| Crystal | Space group | System | Method | Result |
|---|---|---|---|---|
| orthorhombic NaSrFeF₆ | P2₁2₁2₁, No. 19 | (010) facet | GGA-PBEsol | surface energy γ 0.41 J m⁻² |
| trigonal PrRhI | P-3m1, No. 164 | - | r2SCAN+D4 | shear modulus μ 14 GPa; Young modulus 37 GPa |